Simulation summary

PBEsol ΔSCF on r²SCAN geometries gives Na on Cd's site next to a vacancy of Cd in zinc-blende CdTe (space group F-43m) (charge -1, atom: Cd with 3 Te at 2.76 to 2.78 Å, 5.1 Å from the defect) (remark: such values missed their lab check, which had only other elements) a Cd 3d binding energy shift with respect to the pristine bulk of 0.31 eV.